{"compound": "InGaAlP3", "space_group": "P3m1", "method": "MACE-MPA-0 (machine-learned potential)", "remark": "without LO-TO splitting", "highest-frequency Γ mode without LO–TO splitting [cm-1]": 425}
{"compound": "Hf3O8Sn", "space_group": "P-43m", "method": "GGA-PBEsol", "computed lowest direct band-gap energy E_dir [eV]": 3.746}
{"compound": "SeSnTe", "system": "2D sheet, on the lattice of WTeSe", "method": "GGA-PBEsol", "DOS within ~0.2 eV of E_F [states/eV per atom]": 0.262}
{"compound": "C54 TiSi2", "space_group": "Fddd", "system": "at 12 GPa", "method": "GGA-PBEsol", "remark": "without LO-TO splitting", "highest-frequency Γ mode without LO–TO splitting [cm-1]": 489}